Calculated properties

crystal; space group; theory; calculated QP gap Eg (G₀W₀, no e–h interaction) [eV]
CaSO4; Cmce, No. 64; G0W0@r2SCAN, before the exciton; 9.77
NaInS2; R-3m, No. 166; G0W0@r2SCAN, before the exciton; 3.29